{"compound": "HRhS₂", "space_group": "Pmn2₁", "method": "PET-OMAD-S+D3(BJ) (machine-learned potential)", "bulk elastic modulus [GPa]": 55}
{"compound": "LuRu₃B", "space_group": "Pm3̄m", "method": "DFT (LDA)", "bulk elastic modulus [GPa]": 236}